{"formula": "tetragonal EuZnIn2Sn", "sg": "No. 107", "xc": "r²SCAN+rVV10", "Wulff-shape surface energy Σγ_hkl A_hkl/ΣA_hkl [J m⁻²]": 0.685, "Wulff shape flatness": 1, "degree of elongation of the equilibrium particle shape": 1.2, "Wadell sphericity of the Wulff polyhedron": 0.93, "formation energy ΔE_f for a 5 nm crystallite [eV per atom]": -0.260}
{"formula": "orthorhombic NaTa3N5", "sg": "No. 63", "xc": "PBEsol", "Wulff-shape surface energy Σγ_hkl A_hkl/ΣA_hkl [J m⁻²]": 1.153, "area fraction of the dominant facet family in the Wulff shape [%]": 30, "Wulff shape flatness": 1.23, "degree of elongation of the equilibrium particle shape": 1.15, "Wadell sphericity of the Wulff polyhedron": 0.90, "formation energy ΔE_f for a 5 nm crystallite [eV per atom]": -0.960}
{"formula": "ScHf3Si4", "sg": "Pm", "xc": "r2SCAN", "Wulff-shape surface energy Σγ_hkl A_hkl/ΣA_hkl [J m⁻²]": 1.68, "Wulff shape flatness": 1.07, "degree of elongation of the equilibrium particle shape": 1.11, "Wadell sphericity of the Wulff polyhedron": 0.90, "formation energy ΔE_f for a 5 nm crystallite [eV per atom]": -0.614}
{"formula": "tetragonal ScAl2Ge", "sg": "No. 123", "xc": "r²SCAN+rVV10", "Wulff-shape surface energy Σγ_hkl A_hkl/ΣA_hkl [J m⁻²]": 1.025, "Wulff shape flatness": 1.12, "degree of elongation of the equilibrium particle shape": 1, "Wadell sphericity of the Wulff polyhedron": 0.90, "formation energy ΔE_f for a 5 nm crystallite [eV per atom]": -0.273}
{"formula": "cubic TiCo", "sg": "No. 221", "xc": "PBEsol", "Wulff-shape surface energy Σγ_hkl A_hkl/ΣA_hkl [J m⁻²]": 2.01, "Wulff shape flatness": 1, "degree of elongation of the equilibrium particle shape": 1, "Wadell sphericity of the Wulff polyhedron": 0.91, "formation energy ΔE_f for a 5 nm crystallite [eV per atom]": -0.194}
{"formula": "rhombohedral GaCrO3", "sg": "No. 148", "xc": "r2SCAN", "Wulff-shape surface energy Σγ_hkl A_hkl/ΣA_hkl [J m⁻²]": 1.57, "area fraction of the dominant facet family in the Wulff shape [%]": 40, "Wulff shape flatness": 1.41, "degree of elongation of the equilibrium particle shape": 1, "Wadell sphericity of the Wulff polyhedron": 0.91, "formation energy ΔE_f for a 5 nm crystallite [eV per atom]": -2.118}
{"formula": "Dy3Au4Zn2", "sg": "Pnma", "xc": "r²SCAN+rVV10", "Wulff-shape surface energy Σγ_hkl A_hkl/ΣA_hkl [J m⁻²]": 1.43, "area fraction of the dominant facet family in the Wulff shape [%]": 29, "Wulff shape flatness": 1.199, "degree of elongation of the equilibrium particle shape": 1.02, "Wadell sphericity of the Wulff polyhedron": 0.96, "formation energy ΔE_f for a 5 nm crystallite [eV per atom]": -0.576}
{"formula": "hexagonal Nb4InC3", "sg": "No. 194", "case": "face: (1 0 0)", "xc": "r2SCAN", "Wulff-shape surface energy Σγ_hkl A_hkl/ΣA_hkl [J m⁻²]": 2.12, "Wulff shape flatness": 1.02, "degree of elongation of the equilibrium particle shape": 1, "Wadell sphericity of the Wulff polyhedron": 0.93, "formation energy ΔE_f for a 5 nm crystallite [eV per atom]": -0.397, "A({100})/A_total from the Wulff construction [%]": 1}
{"formula": "orthorhombic Zr8In", "sg": "No. 63", "xc": "r²SCAN+rVV10", "Wulff-shape surface energy Σγ_hkl A_hkl/ΣA_hkl [J m⁻²]": 1.83, "Wulff shape flatness": 1.005, "degree of elongation of the equilibrium particle shape": 1.02, "Wadell sphericity of the Wulff polyhedron": 0.96, "formation energy ΔE_f for a 5 nm crystallite [eV per atom]": 0.258}
{"formula": "orthorhombic K2S3", "sg": "No. 36", "xc": "r²SCAN+rVV10", "Wulff-shape surface energy Σγ_hkl A_hkl/ΣA_hkl [J m⁻²]": 0.32}
{"formula": "AuTi5N4", "sg": "P63/mmc", "xc": "r2SCAN", "Wulff-shape surface energy Σγ_hkl A_hkl/ΣA_hkl [J m⁻²]": 1.974, "Wulff shape flatness": 1.04, "degree of elongation of the equilibrium particle shape": 1, "Wadell sphericity of the Wulff polyhedron": 0.93, "formation energy ΔE_f for a 5 nm crystallite [eV per atom]": -1.473}
{"formula": "orthorhombic Sm5Tl2", "sg": "No. 72", "xc": "r2SCAN", "Wulff-shape surface energy Σγ_hkl A_hkl/ΣA_hkl [J m⁻²]": 0.89, "area fraction of the dominant facet family in the Wulff shape [%]": 22, "Wulff shape flatness": 1.04, "degree of elongation of the equilibrium particle shape": 1, "Wadell sphericity of the Wulff polyhedron": 0.96}
{"formula": "Cu2MgSiSe3S", "sg": "Pmn21", "xc": "r²SCAN+rVV10", "Wulff-shape surface energy Σγ_hkl A_hkl/ΣA_hkl [J m⁻²]": 0.50, "area fraction of the dominant facet family in the Wulff shape [%]": 38, "Wulff shape flatness": 1.491, "formation energy ΔE_f for a 5 nm crystallite [eV per atom]": -0.592}
{"formula": "rhombohedral Zr3O2", "sg": "No. 167", "xc": "r2SCAN", "Wulff-shape surface energy Σγ_hkl A_hkl/ΣA_hkl [J m⁻²]": 1.70, "Wulff shape flatness": 1, "degree of elongation of the equilibrium particle shape": 1.05, "Wadell sphericity of the Wulff polyhedron": 0.95, "formation energy ΔE_f for a 5 nm crystallite [eV per atom]": -2.096}
{"formula": "hexagonal NiPdSi", "sg": "No. 189", "xc": "PBEsol", "Wulff-shape surface energy Σγ_hkl A_hkl/ΣA_hkl [J m⁻²]": 1.95, "area fraction of the dominant facet family in the Wulff shape [%]": 51.1, "Wulff shape flatness": 1.02, "degree of elongation of the equilibrium particle shape": 1, "Wadell sphericity of the Wulff polyhedron": 0.96, "formation energy ΔE_f for a 5 nm crystallite [eV per atom]": -0.511}
{"formula": "tetragonal Zr2CoCuSn2", "sg": "No. 122", "xc": "r²SCAN+rVV10", "Wulff-shape surface energy Σγ_hkl A_hkl/ΣA_hkl [J m⁻²]": 2.10, "area fraction of the dominant facet family in the Wulff shape [%]": 44, "Wulff shape flatness": 1, "degree of elongation of the equilibrium particle shape": 1.02, "Wadell sphericity of the Wulff polyhedron": 0.96, "formation energy ΔE_f for a 5 nm crystallite [eV per atom]": -0.234}